Calculated properties

When Cd$_{2}$SSe (space group P3m1, trigonal) is calculated with PBEsol, the V/N is 27 Å³ per atom.
We ran PET-MAD-S 1.6 (machine-learned potential) on BaFe$_{2}$Al$_{9}$ intermetallic (space group P6/mmm, hexagonal) (biaxially strained by -1.5% in the (0001) plane) and found that its V/N is 18 Å³ per atom.
When the indium gallium aluminum antimonide InGa$_{2}$AlSb$_{4}$ (space group Cm, monoclinic) (+0.5% [100] uniaxial strain) is calculated with MACE-MPA-0 (machine-learned potential), the V/N is 31 Å³ per atom.
We ran GFN1-xTB (tight binding) on SnGeSi$_{6}$ (space group Cm, monoclinic) (Cm ordering, 50% unlike pairs) and found that its V/N is 23 Å³ per atom.